Relaxed structures from a DFT study of an O vacancy near the interface of amorphous Al2O3 on monolayer WSe2

They can include metastable forms and reference structures, such as a clean host or a free molecule. Learned potentials proposed many of the starting structures, and made any amorphous part.

A periodic cell (Al128H16O199Se64W32, charge +1, net moment 1 μB), relaxed in HSE06+D3(BJ):
439
Lattice="13.1978 11.4296 0 -13.1978 11.4296 0 0 0 19.3007" pbc="T T T"
Se 2.193 3.614 1.637
Se -6.027 6.468 1.621
Se 0.535 6.474 1.638
Se 3.85 6.456 1.597
Se 7.164 6.462 1.612
Se -7.686 9.343 1.598
Se -4.382 9.348 1.622
Se 2.195 9.336 1.608
Se 5.503 9.342 1.597
Se 8.811 9.347 1.625
Se -1.1 9.351 1.632
Se -9.342 12.197 1.623
Se -6.031 12.206 1.628
Se 3.856 12.197 1.621
Se 7.167 12.204 1.64
Se -7.69 15.039 1.63
Se 2.204 15.044 1.628
Se 5.518 15.04 1.641
Se 0.545 17.904 1.64
Se 3.862 17.887 1.598
Se -1.095 20.778 1.635
Se 2.203 20.769 1.609
Se 0.567 0.757 1.664
Se -1.113 3.658 1.708
Se -2.746 6.5 1.678
Se -2.737 12.213 1.655
Se 0.566 12.189 1.653
Se 10.458 12.214 1.701
Se -4.393 15.062 1.66
Se -1.106 15.087 1.696
Se 8.807 15.064 1.677
Se -2.742 17.928 1.671
W -9.337 8.369 3.241
W 3.854 8.365 3.24
W -2.751 2.707 3.346
W 0.558 2.675 3.317
W -4.399 5.54 3.317
W 2.205 5.525 3.275
W 5.501 5.524 3.268
W -1.096 5.552 3.332
W -6.045 8.384 3.258
W -2.744 8.407 3.3
W 0.551 8.385 3.274
W 7.144 8.374 3.252
W -10.974 11.235 3.286
W -7.689 11.244 3.269
W -4.397 11.245 3.289
W -1.085 11.246 3.299
W 2.219 11.235 3.278
W 5.502 11.242 3.273
W 8.779 11.227 3.308
W 12.133 11.228 3.313
W -9.347 14.097 3.286
W -6.042 14.101 3.298
W -2.751 14.112 3.319
W 0.567 14.107 3.305
W 3.853 14.097 3.287
W 7.16 14.098 3.314
W -4.4 16.964 3.304
W -1.095 16.978 3.327
W 2.218 16.951 3.271
W 5.509 16.958 3.275
W -2.744 19.831 3.3
W 0.562 19.816 3.276
Se 0.588 0.764 4.945
Se -6.061 6.503 4.936
Se 0.575 6.49 4.943
Se 3.857 6.476 4.914
Se 7.133 6.488 4.927
Se -7.706 9.327 4.899
Se -4.417 9.333 4.924
Se -1.082 9.346 4.944
Se 2.227 9.311 4.903
Se 5.483 9.319 4.897
Se 8.766 9.301 4.921
Se -9.325 12.191 4.937
Se -6.049 12.191 4.939
Se -2.746 12.193 4.948
Se 0.581 12.194 4.929
Se 3.86 12.19 4.936
Se 10.459 12.183 4.94
Se -7.7 15.058 4.938
Se 2.218 15.061 4.95
Se 5.495 15.06 4.944
Se 0.586 17.913 4.935
Se 3.862 17.909 4.915
Se 2.239 20.74 4.907
Se -1.074 20.753 4.948
Se -1.077 3.648 4.986
Se 2.218 3.634 4.952
Se -2.751 6.518 4.966
Se 7.129 12.185 4.953
Se -4.407 15.06 4.966
Se -1.086 15.059 4.97
Se 8.782 15.075 4.987
Se -2.755 17.933 4.959
H 1.38 18.975 7.041
H 1.46 8.117 7.134
H 1.714 11.191 7.137
H -11.466 11.293 7.181
Al 10.471 11.845 7.434
H -3.647 17.663 7.427
H -3.653 6.283 7.46
H 7.428 8.525 7.726
O 9.676 10.257 7.675
O -0.851 12.061 7.691
H -5.753 8.537 7.755
O -6.236 9.374 7.815
O 6.958 9.37 7.787
O -3.484 10.308 7.77
O -11.679 10.564 7.776
O 1.484 10.56 7.825
O 12.158 11.936 7.946
O 1.404 13.683 7.919
O -3.741 16.867 7.947
O 1.325 2.063 7.958
O -3.735 5.469 7.953
O 1.35 7.682 7.987
O 1.304 19.086 7.998
O 6.884 6.152 8.149
O 4.23 7.527 8.096
Al -2.567 11.87 8.053
O 9.078 12.57 8.091
O 4.213 18.944 8.105
O -6.333 6.128 8.155
O -4.094 12.597 8.238
O -1.485 3.315 8.318
O -1.168 6.079 8.343
O -1.043 9.024 8.347
O -6.577 11.903 8.313
O 6.6 11.882 8.34
O -6.127 14.841 8.333
O 7.099 14.827 8.298
O -1.173 17.449 8.326
O -1.095 20.413 8.303
Al -5.157 10.915 8.383
Al 8.007 10.895 8.362
O -8.924 13.38 8.399
O 4.293 13.386 8.383
O -1.537 14.689 8.368
Al -0.29 2.157 8.548
O 4.406 4.756 8.511
Al -7.886 8.944 8.489
Al 5.308 8.96 8.481
Al -0.221 13.635 8.466
O 4.395 16.161 8.52
Al -0.139 21.91 8.495
O -8.97 10.321 8.614
O 4.215 10.324 8.596
Al -0.191 10.618 8.612
Al -0.31 7.448 8.72
Al -7.822 14.742 8.704
Al 5.4 14.734 8.687
Al -0.353 18.827 8.737
Al -2.254 4.794 8.825
Al -5.248 4.97 8.815
Al -2.28 16.189 8.845
Al -5.254 16.41 8.827
Al 5.375 6.333 8.882
Al 5.358 17.742 8.894
Al 2.747 7.366 9.034
Al 10.526 9.485 9.013
Al -8.134 11.863 8.985
Al 5.03 11.864 8.994
Al 2.723 18.782 9.031
Al -2.615 9.484 9.053
Al -10.596 13.433 9.072
Al 2.624 13.475 9.066
Al -4.936 13.793 9.124
Al 8.314 13.777 9.053
Al -10.734 10.302 9.364
Al 2.454 10.312 9.375
O -3.845 3.71 9.517
O -1.835 11.064 9.649
O -3.882 15.157 9.558
O 2.315 5.883 9.844
O -7.3 8.014 9.825
O 5.921 8.044 9.813
O 2.293 17.305 9.849
O -3.404 8.234 9.889
O -3.383 19.637 9.885
O 0.738 10.128 10.04
O -10.496 11.917 10.036
O 2.737 11.942 10.005
O 0.7 21.525 9.982
O -4.815 10.495 10.111
O 8.455 10.471 10.063
Al 3.619 4.649 10.164
O 2.9 8.703 10.208
O -0.033 13.179 10.23
Al 3.586 16.069 10.165
O 2.865 20.122 10.202
O -0.042 1.822 10.315
O 2.472 3.227 10.376
O 2.488 14.641 10.419
O 0.13 7.457 10.469
O -7.931 14.836 10.523
O 5.351 14.78 10.501
O 0.075 18.867 10.48
O 4.922 5.937 10.635
O 7.818 13.148 10.592
O -5.471 13.175 10.648
O 4.91 17.317 10.635
O -5.577 5.006 10.652
O -2.535 5.511 10.66
O -8.095 12.066 10.725
O 5.119 12.068 10.733
O -5.598 16.473 10.666
O -2.539 16.952 10.666
Al 1.027 6.025 11.121
Al -4.636 8.977 11.127
Al 8.573 8.958 11.119
Al 1 17.422 11.127
Al -3.94 4.431 11.225
Al -1.243 12.174 11.151
O 0.086 4.5 11.274
Al -2.486 7.268 11.285
Al 12.071 12.298 11.348
Al -3.96 15.896 11.252
O 0.07 15.893 11.267
Al -2.455 18.706 11.297
Al -0.008 9.234 11.382
Al -4.635 11.727 11.448
Al 8.623 11.705 11.416
Al -0.017 20.692 11.388
Al 0.99 2.901 11.485
Al -7.424 7.679 11.504
Al 5.761 7.675 11.485
Al 6.218 13.245 11.475
Al 0.916 14.223 11.507
O 10.323 12.337 11.614
Al -7.056 13.241 11.56
Al -7.178 16.189 11.578
Al 6.03 16.163 11.559
O -1.723 8.868 11.717
Al -9.656 12.027 11.671
Al 3.536 12.069 11.66
O -2.957 12.374 11.657
O -1.719 20.329 11.771
O -4.102 7.459 11.97
Al 3.008 8.698 11.996
O -6.273 8.936 12.009
O 6.934 8.929 11.996
O -4.074 18.9 11.99
Al 3 20.086 11.998
O -2.727 3.462 12.151
Al -1.46 4.738 12.181
O -0.564 10.849 12.242
O -2.757 14.921 12.167
Al -1.464 16.157 12.177
O -0.458 22.32 12.24
O -9.577 10.347 12.395
O 3.608 10.386 12.39
O 2.051 6.221 12.474
O 1.325 8.88 12.539
O -4.106 10.1 12.49
O 9.086 10.108 12.469
O 7.11 11.875 12.504
O 1.861 12.469 12.517
O 2.038 17.655 12.471
O 1.319 20.306 12.536
O -6.74 6.356 12.608
O 6.448 6.376 12.622
O -8.8 7.787 12.615
O 4.4 7.819 12.618
O -6.127 11.866 12.557
O -11.275 12.448 12.561
O -0.645 13.289 12.639
O -6.583 14.729 12.628
O 6.621 14.697 12.613
O -1.517 6.485 12.657
O -1.498 17.914 12.662
O -0.612 1.875 12.775
O -8.848 13.322 12.786
O 4.286 13.332 12.795
O 1.833 3.472 13.046
O 4.539 4.783 13.014
O 4.542 16.189 12.995
O -4.44 5.097 13.097
Al -5.082 6.738 13.141
Al -2.347 10.019 13.071
Al 10.803 9.999 13.108
O 1.801 14.908 13.055
O -4.454 16.55 13.111
Al -5.09 18.189 13.143
Al -2.597 13.366 13.221
Al 10.585 13.369 13.264
Al 0.411 0.526 13.522
Al 0.322 11.955 13.463
Al -5.8 9.658 13.594
Al 7.367 9.659 13.59
Al 2.662 5.129 13.702
Al 2.648 16.547 13.696
O -0.959 4.301 13.832
Al 5.016 6.487 13.787
O -4.453 13.641 13.772
O 8.751 13.637 13.757
Al 7.946 15.193 13.844
O -0.967 15.725 13.829
Al 5.026 17.878 13.778
Al -10.401 13.405 13.888
Al 2.74 13.41 13.875
Al 5.199 14.629 13.874
Al -7.965 14.662 13.907
Al -5.237 15.202 13.867
O -2.373 11.527 14.044
O 10.799 11.528 14.042
Al -9.222 10.379 14.122
Al 3.962 10.409 14.114
Al -5.667 12.438 14.137
Al 7.521 12.436 14.1
Al -1.369 7.091 14.283
O -5.281 8.031 14.329
O 7.908 8.049 14.332
Al 1.202 8.996 14.275
Al -1.374 18.515 14.291
Al 1.203 20.411 14.277
Al 0.506 3.551 14.354
O -2.197 8.709 14.372
Al 0.501 15.004 14.369
O -2.214 20.132 14.397
O -7.592 9.964 14.6
O 5.6 9.989 14.581
O 0.516 10.571 14.687
O 0.536 21.99 14.712
O 3.591 6.212 14.819
O -10.296 9.108 14.824
O 2.905 9.123 14.815
O -5.249 10.878 14.781
O 7.947 10.886 14.76
O 3.338 11.909 14.842
O 0.955 13.312 14.836
O -6.618 15.75 14.841
O 6.575 15.742 14.819
O 3.598 17.621 14.805
O 1.015 1.882 14.863
O 3.704 3.216 14.937
O 0.239 7.666 14.922
O -9.825 11.895 14.852
O 6.161 13.244 14.888
O -7.028 13.254 14.916
O 3.678 14.649 14.93
O 0.227 19.1 14.936
O -2.202 2.338 15.002
O 1.439 4.907 15.012
O -2.195 13.764 14.981
O 1.427 16.363 15.021
Al -1.951 4.083 15.332
Al -1.963 15.505 15.322
O -7.319 6.946 15.418
O 5.872 6.97 15.425
O -2.058 5.969 15.474
O -2.075 17.392 15.472
Al -2.535 12.093 15.724
Al 10.671 12.093 15.738
O -3.736 4.201 15.931
O -3.755 15.624 15.921
Al -5.6 7.649 16.067
Al 7.589 7.656 16.071
Al -2.6 8.962 16.113
Al -2.604 20.387 16.14
O -0.351 3.617 16.233
O -0.356 15.056 16.236
Al 4.434 6.452 16.324
Al 4.435 17.871 16.312
Al -7.395 10.163 16.372
Al 5.797 10.178 16.36
O -4.212 12.644 16.4
O 8.994 12.646 16.402
O -3.755 7.722 16.511
O -3.242 10.491 16.532
O 9.954 10.494 16.532
Al 0.228 10.592 16.511
Al -4.931 10.923 16.528
Al 8.263 10.935 16.512
O -0.926 11.961 16.524
O 12.292 11.969 16.521
Al -6.539 16.142 16.54
Al 6.661 16.149 16.516
O -3.765 19.151 16.525
Al 0.24 22.02 16.534
Al -10.132 8.973 16.639
Al 3.065 8.985 16.628
Al -9.943 11.965 16.621
Al 3.24 11.98 16.61
Al 0.296 13.293 16.629
Al 0.33 1.871 16.651
Al 3.664 3.501 16.696
Al 0.933 4.833 16.688
Al -3.507 5.952 16.664
Al 0.224 7.826 16.743
Al -7.078 13.21 16.686
Al 6.114 13.22 16.661
Al 3.661 14.94 16.686
Al 0.928 16.271 16.699
Al -3.519 17.377 16.663
O -5.988 9.228 16.8
O 7.204 9.243 16.789
Al 0.219 19.258 16.758
O -5.395 5.995 16.85
O -1.007 9.088 16.872
O -9.093 10.399 16.937
O 4.101 10.415 16.921
O -5.405 17.429 16.857
O -1.009 20.524 16.891
O 4.885 4.816 16.971
O 1.38 9.193 16.969
O 6.625 11.607 17.047
Al -4.195 14.265 17.005
Al 9.008 14.269 17.002
O 4.893 16.242 16.962
O 1.382 20.615 16.991
O -6.572 11.594 17.065
O -11.645 11.946 17.071
O 1.537 11.958 17.052
O -8.83 13.318 17.142
O 4.365 13.325 17.126
O -6.011 14.55 17.241
O 7.189 14.553 17.216
O 2.077 3.66 17.336
O 3.786 7.636 17.329
O 2.088 15.122 17.346
O 3.784 19.046 17.324
O 0.432 6.291 17.438
O 0.407 17.722 17.452
O -2.678 5.499 18.147
O -2.686 16.926 18.144
O -2.946 2.876 18.232
H -1.777 5.825 18.212
O -2.944 14.307 18.223
H -1.78 17.241 18.197
O -0.361 2.183 18.396
H -1.35 2.385 18.359
H -2.762 3.832 18.396
O -0.365 13.61 18.385
H -1.354 13.815 18.356
H -2.763 15.263 18.389
H 0.053 2.862 18.938
H 0.055 14.29 18.921

A periodic cell (Al128H16O199Se64W32), relaxed in HSE06+D3(BJ):
439
Lattice="13.1978 11.4296 0 -13.1978 11.4296 0 0 0 19.3007" pbc="T T T"
Se 0.678 0.89 1.63
Se 2.308 3.746 1.605
Se -4.287 3.768 1.632
Se -5.921 6.598 1.587
Se -2.633 6.632 1.645
Se 0.65 6.609 1.619
Se 3.964 6.586 1.569
Se 7.276 6.591 1.584
Se -10.89 9.471 1.575
Se -7.581 9.474 1.567
Se -4.273 9.476 1.597
Se -0.992 9.483 1.612
Se 2.303 9.471 1.577
Se 5.612 9.472 1.557
Se 8.924 9.473 1.581
Se -9.235 12.33 1.593
Se -5.924 12.337 1.603
Se -2.63 12.338 1.638
Se 0.672 12.318 1.637
Se 3.959 12.331 1.587
Se 7.272 12.339 1.588
Se 10.568 12.34 1.615
Se -7.579 15.171 1.606
Se -4.286 15.192 1.642
Se 2.304 15.175 1.604
Se 5.616 15.175 1.6
Se 0.649 18.035 1.615
Se 3.964 18.017 1.569
Se -2.634 18.055 1.642
Se -0.991 20.91 1.599
Se -0.995 3.788 1.666
Se -0.999 15.213 1.674
W 2.324 5.652 3.247
W 5.615 5.657 3.242
W -9.232 8.501 3.208
W -5.941 8.512 3.226
W 3.964 8.502 3.206
W 7.256 8.512 3.214
W -7.584 11.374 3.239
W 5.614 11.375 3.227
W 8.908 11.374 3.246
W 2.324 17.081 3.245
W 5.615 17.087 3.241
W 0.665 19.955 3.243
W -2.645 2.806 3.282
W 0.673 2.806 3.281
W -4.289 5.667 3.278
W -0.992 5.678 3.301
W -2.635 8.532 3.276
W 0.665 8.525 3.251
W -10.869 11.365 3.251
W -4.292 11.372 3.265
W -0.98 11.374 3.283
W 2.331 11.366 3.252
W 12.215 11.376 3.264
W -9.239 14.229 3.259
W -5.936 14.23 3.275
W -2.645 14.238 3.299
W 0.674 14.235 3.286
W 3.96 14.23 3.254
W 7.262 14.231 3.263
W -4.29 17.097 3.28
W -0.992 17.107 3.301
W -2.637 19.962 3.264
Se 0.679 0.889 4.907
Se -4.299 3.754 4.932
Se -0.986 3.755 4.941
Se 2.324 3.76 4.925
Se -5.951 6.625 4.902
Se -2.648 6.635 4.939
Se 0.689 6.62 4.904
Se 3.971 6.614 4.883
Se 7.246 6.633 4.899
Se -10.857 9.444 4.874
Se 2.345 9.447 4.879
Se -7.602 9.456 4.866
Se -4.316 9.457 4.894
Se -0.974 9.471 4.924
Se 5.599 9.46 4.856
Se 8.881 9.462 4.878
Se -9.224 12.32 4.906
Se -5.948 12.317 4.914
Se -2.646 12.317 4.931
Se 0.69 12.32 4.912
Se 3.981 12.32 4.901
Se 7.255 12.316 4.9
Se 10.551 12.317 4.912
Se -7.593 15.19 4.913
Se -4.302 15.19 4.943
Se -0.98 15.19 4.949
Se 2.328 15.19 4.925
Se 5.609 15.187 4.907
Se 3.971 18.041 4.883
Se -2.648 18.071 4.936
Se 0.689 18.054 4.9
Se -0.977 20.907 4.909
H 1.39 7.461 7.043
H 1.406 18.86 7.039
H -11.456 11.106 7.093
H 1.722 11.116 7.108
H -3.653 6.234 7.446
H -3.642 17.637 7.421
H -5.747 8.52 7.744
H 7.406 8.497 7.726
O 9.646 10.219 7.749
O -0.844 12.024 7.691
O 6.926 9.335 7.79
O -6.23 9.356 7.807
O -3.48 10.297 7.777
O -11.697 10.502 7.799
O 1.483 10.535 7.834
O 12.315 11.999 7.795
O 1.391 2.199 7.938
O -3.74 5.425 7.947
O 1.399 13.684 7.93
O -3.74 16.846 7.95
O 1.324 7.6 7.998
O 1.336 18.987 7.996
O -6.327 6.101 8.15
O 4.213 7.492 8.116
Al -2.56 11.862 8.068
O 4.228 18.924 8.119
O 6.87 6.124 8.156
Al 10.619 11.739 8.232
O 9.103 12.528 8.245
O -4.096 12.577 8.238
O -1.19 6.052 8.347
O -6.576 11.883 8.324
O 6.603 11.87 8.313
O -6.126 14.821 8.332
O 7.075 14.8 8.323
O -1.048 20.33 8.291
O -1.49 3.284 8.388
O -1.059 8.991 8.365
Al -5.156 10.897 8.382
Al 8.007 10.859 8.374
O -8.909 13.359 8.406
O 4.283 13.362 8.4
O -1.572 14.622 8.365
O -1.149 17.375 8.35
Al -0.23 2.17 8.501
O 4.398 4.726 8.533
Al -7.876 8.926 8.496
Al 5.295 8.926 8.499
Al -0.224 13.603 8.468
O 4.394 16.151 8.533
Al -0.182 21.918 8.53
O -8.966 10.298 8.613
O 4.213 10.3 8.614
Al -0.19 10.576 8.602
Al -0.331 7.414 8.743
Al -7.819 14.72 8.711
Al 5.38 14.716 8.703
Al -0.319 18.76 8.733
Al -2.267 4.764 8.84
Al -5.252 4.939 8.819
Al -2.288 16.14 8.847
Al -5.257 16.39 8.829
Al 5.364 6.303 8.9
Al 5.369 17.722 8.896
Al 2.727 7.323 9.049
Al 10.581 9.395 8.994
Al -8.138 11.839 8.99
Al 5.044 11.84 8.988
Al -2.626 9.468 9.067
Al -10.581 13.432 9.079
Al 2.612 13.447 9.08
Al 8.269 13.749 9.107
Al -4.941 13.77 9.124
Al 2.741 18.742 9.05
Al -10.746 10.275 9.359
Al 2.448 10.283 9.374
O -3.881 3.692 9.539
O -3.888 15.135 9.56
O -1.84 11.048 9.657
O -7.27 8.002 9.826
O 5.905 8.008 9.831
O 2.317 5.844 9.881
O -3.42 8.216 9.897
O 2.32 17.271 9.889
O -3.403 19.618 9.9
O 0.727 10.093 10.039
O -10.496 11.897 10.02
O 2.708 11.912 10.017
O 0.706 21.498 9.996
O -4.824 10.475 10.114
O 8.32 10.451 10.114
Al 3.615 4.611 10.192
O 2.878 8.669 10.212
O -0.041 13.16 10.237
Al 3.61 16.029 10.197
O 2.875 20.099 10.205
O -0.02 1.771 10.279
O 2.489 3.186 10.423
O 2.478 14.611 10.435
O 0.124 7.425 10.485
O -7.914 14.8 10.532
O 5.288 14.793 10.525
O 0.098 18.83 10.481
O 7.746 13.151 10.646
O 4.922 17.326 10.646
O -5.598 4.998 10.664
O -2.555 5.493 10.665
O 4.919 5.9 10.653
O -8.104 12.046 10.732
O 5.095 12.047 10.73
O -5.469 13.157 10.653
O -5.603 16.447 10.672
O -2.553 16.923 10.672
Al 1.015 5.983 11.137
Al 8.541 8.944 11.121
Al -4.661 8.952 11.127
Al 1.006 17.392 11.14
Al -3.964 4.417 11.238
Al -1.248 12.149 11.156
Al 12.007 12.222 11.236
O 0.073 4.461 11.281
Al -2.506 7.245 11.293
Al -3.971 15.87 11.259
O 0.061 15.869 11.274
Al -2.49 18.676 11.3
Al -0.019 9.207 11.386
Al 8.559 11.684 11.433
Al -0.027 20.65 11.375
Al 0.957 2.828 11.496
Al -7.445 7.644 11.499
Al 5.745 7.643 11.503
Al -4.643 11.703 11.451
Al 6.153 13.219 11.534
Al 0.909 14.209 11.505
O 10.262 12.322 11.632
Al -7.059 13.226 11.55
Al -7.177 16.161 11.588
Al 6.023 16.156 11.577
O -1.736 8.844 11.721
Al -9.677 12.022 11.662
Al 3.517 12.031 11.661
O -2.965 12.348 11.664
O -1.73 20.282 11.753
O -4.121 7.439 11.978
Al 2.991 8.662 12.002
O -6.294 8.91 12.018
O 6.908 8.892 12.024
O -4.107 18.874 11.99
Al 2.99 20.088 11.996
O -2.756 3.451 12.16
Al -1.474 4.708 12.178
O -0.572 10.824 12.247
O -2.768 14.895 12.174
Al -1.476 16.135 12.18
O -0.524 22.276 12.228
O -9.598 10.345 12.398
O 3.599 10.35 12.397
O 2.022 6.206 12.501
O 1.311 8.86 12.547
O -4.124 10.076 12.493
O 9.068 10.077 12.486
O 7.062 11.84 12.546
O -11.319 12.44 12.542
O 1.861 12.431 12.536
O 2.009 17.627 12.504
O 1.308 20.288 12.533
O -6.761 6.338 12.632
O 6.433 6.34 12.64
O -8.819 7.776 12.618
O 4.378 7.781 12.629
O -6.139 11.845 12.555
O -0.653 13.262 12.648
O -6.599 14.701 12.641
O 6.596 14.691 12.632
O -0.657 1.836 12.703
O -1.534 6.458 12.661
O -1.526 17.886 12.667
O -8.884 13.303 12.794
O 4.297 13.302 12.795
O 4.515 4.753 13.022
O 4.515 16.177 13.01
O 1.806 3.453 13.061
O -4.463 5.083 13.113
Al -2.364 9.994 13.073
Al 10.808 9.983 13.084
O 1.793 14.874 13.063
O -4.47 16.525 13.121
Al -5.103 6.723 13.152
Al -2.609 13.34 13.225
Al 10.579 13.337 13.236
Al -5.107 18.166 13.154
Al 0.346 0.501 13.485
Al 0.314 11.928 13.47
Al -5.82 9.639 13.596
Al 7.366 9.638 13.597
Al 2.641 5.102 13.714
Al 2.636 16.522 13.711
O -0.977 4.273 13.831
Al 4.999 6.452 13.799
O -4.47 13.618 13.781
O 8.729 13.613 13.765
O -0.977 15.699 13.833
Al 4.999 17.874 13.788
Al -10.443 13.385 13.885
Al 2.736 13.382 13.88
Al -7.995 14.631 13.908
Al 5.192 14.622 13.896
Al -5.253 15.18 13.88
Al 7.936 15.173 13.865
O -2.39 11.501 14.049
O 10.794 11.499 14.042
Al -9.246 10.372 14.124
Al 3.948 10.379 14.123
Al -5.689 12.418 14.137
Al 7.506 12.413 14.127
Al -1.388 7.063 14.286
O -5.3 8.017 14.338
O 7.894 8.022 14.347
Al 1.184 8.969 14.283
Al -1.392 18.494 14.29
Al 1.183 20.393 14.271
Al 0.489 3.541 14.367
O -2.216 8.683 14.374
Al 0.488 14.973 14.371
O -2.228 20.111 14.387
O -7.617 9.954 14.605
O 5.579 9.959 14.604
O 0.5 10.545 14.696
O 0.506 21.971 14.695
O 0.961 1.857 14.85
O 3.574 6.183 14.831
O -10.316 9.095 14.823
O 2.884 9.1 14.828
O -5.27 10.859 14.784
O 7.928 10.858 14.78
O 0.94 13.284 14.846
O -6.641 15.725 14.848
O 6.556 15.724 14.837
O 3.577 17.606 14.821
O 3.674 3.193 14.944
O 0.217 7.643 14.931
O -9.861 11.882 14.852
O 3.329 11.885 14.851
O -7.053 13.229 14.919
O 6.145 13.227 14.909
O 3.665 14.625 14.938
O 0.212 19.076 14.932
O -2.219 2.311 14.989
O 1.417 4.895 15.028
O -2.211 13.74 14.985
O 1.416 16.327 15.032
Al -1.977 4.054 15.322
Al -1.978 15.482 15.322
O -7.342 6.938 15.429
O 5.854 6.941 15.439
O -2.085 5.94 15.473
O -2.09 17.369 15.475
Al -2.555 12.068 15.727
Al 10.644 12.067 15.728
O -3.77 4.175 15.917
O -3.774 15.602 15.916
Al -5.624 7.631 16.074
Al 7.572 7.633 16.081
Al -2.622 8.938 16.114
Al -2.625 20.367 16.127
O -0.376 3.598 16.236
O -0.377 15.031 16.242
Al 4.414 6.429 16.336
Al 4.416 17.856 16.326
Al -7.419 10.148 16.377
Al 5.776 10.152 16.378
O -4.229 12.62 16.405
O 8.968 12.622 16.4
O -3.777 7.699 16.514
O -3.265 10.467 16.533
O 9.933 10.47 16.536
Al 0.208 10.568 16.518
Al -4.953 10.903 16.532
Al 8.243 10.906 16.529
O -0.947 11.935 16.528
O 12.258 11.938 16.518
Al -6.56 16.124 16.545
Al 6.639 16.125 16.533
O -3.78 19.129 16.527
Al 0.212 21.997 16.519
Al 0.285 1.842 16.641
Al -10.155 8.96 16.637
Al 3.043 8.964 16.641
Al -9.974 11.951 16.621
Al 3.22 11.956 16.619
Al 0.273 13.269 16.637
Al 3.641 3.484 16.701
Al 0.907 4.812 16.702
Al -3.533 5.927 16.661
Al -7.103 13.191 16.688
Al 6.094 13.194 16.68
Al 3.64 14.918 16.696
Al 0.908 16.244 16.706
Al -3.536 17.356 16.664
Al 0.2 7.803 16.751
O -6.011 9.212 16.805
O 7.184 9.216 16.807
Al 0.2 19.236 16.752
O -5.418 5.975 16.857
O -1.031 9.065 16.876
O -9.119 10.387 16.937
O 4.078 10.393 16.939
O -5.42 17.404 16.863
O -1.029 20.499 16.88
O 4.867 4.794 16.982
O 1.357 9.168 16.981
Al -4.217 14.244 17.001
Al 8.982 14.245 16.996
O 4.871 16.223 16.973
O 1.359 20.597 16.983
O -6.593 11.576 17.069
O 6.604 11.581 17.065
O -11.677 11.929 17.061
O 1.517 11.933 17.06
O -8.854 13.299 17.144
O 4.343 13.303 17.137
O -6.031 14.529 17.241
O 7.168 14.531 17.231
O 2.06 3.653 17.349
O 3.765 7.613 17.338
O 3.765 19.037 17.33
O 0.397 6.269 17.448
O 2.066 15.094 17.355
O 0.391 17.701 17.45
O -2.715 5.473 18.149
O -2.714 16.899 18.149
O -2.962 2.857 18.211
H -1.813 5.796 18.22
O -2.964 14.287 18.215
H -1.811 17.221 18.215
H -1.402 2.355 18.337
H -1.401 13.785 18.343
O -0.411 2.155 18.383
H -2.784 3.813 18.383
O -0.409 13.586 18.385
H -2.785 15.244 18.386
H -0.013 2.842 18.928
H -0.008 14.276 18.924
